Q: What does HSE06 ΔSCF on r2SCAN+rVV10 geometries give for a surface Zr atom (bonded to 6 O, and to F of the adsorbate; 1.5 Å below the adsorbate-free surface's top heavy atom; one of 2 alike) beside intact adsorbed WF6 on hydroxylated monoclinic ZrO2(-111), with 4.5 bridging OH per nm² (coverage 0.75 per nm²) (remark: its lab check passed, but had no case like this; a bond of the surface opens; less sure for a transition metal in a compound)?
A: The ΔE_B(Zr 3d5/2) relative to the substrate line is 0.23 eV.